1. B2 PdCu in Pm-3m, Cu-site Sn, 1 in 16: PET-OMat-S (machine-learned potential) ΔE_sub -1.67 eV
2. Zr5S2Se8 in P-1, Bi substituting for S, 1 in 4: r²SCAN (remark: doubtful: it includes the strain energy of another functional's geometry) ΔE_sub 3.34 eV
3. MgSc2Au4Al in R-3m, Li substituting for Mg, 1 in 4: HSE06 (remark: doubtful: it includes the strain energy of another functional's geometry) ΔE_sub 0.24 eV
4. Cr in Pm-3n, Nb substituting for Cr (14-fold site), 1 in 32: PET-OMAD-S (machine-learned potential) ΔE_sub 0.84 eV
5. Ti3NiGe2Si2 in Pm, Ti-site Mo (6-fold site), 1 in 12: GGA-PBEsol ΔE_sub 0.70 eV
6. V5As3 in C2/c, As-site Si (next to 2 As and 8 V), 1 in 12: LDA (remark: doubtful: it includes the strain energy of another functional's geometry) ΔE_sub -1.01 eV
7. Ni3CuAl4 in Pmmm, Al-site Ga (next to 8 Ni), 1 in 16: SevenNet-l3i5 (machine-learned potential) ΔE_sub 0.61 eV
8. SbTeBr in P3m1, Te-site S, 1 in 9: rVV10 ΔE_sub -0.20 eV
9. NiAs-type PtSn, Sn-site Co, 1 in 16: r²SCAN ΔE_sub 1.90 eV
10. Li2O in Fm-3m, Ag substituting for Li, 1 in 32: MS-B86bl (remark: doubtful: it includes the strain energy of another functional's geometry) ΔE_sub 4.08 eV
11. Sc2AuAg3 in P4mm, Ag-site In (next to 5 Ag and 5 Sc), 1 in 12: r2SCAN+rVV10 ΔE_sub -0.22 eV
12. Zr5Ge3N in P63/mcm, N-site P, 1 in 4: PET-OMat-S (machine-learned potential) ΔE_sub 1.33 eV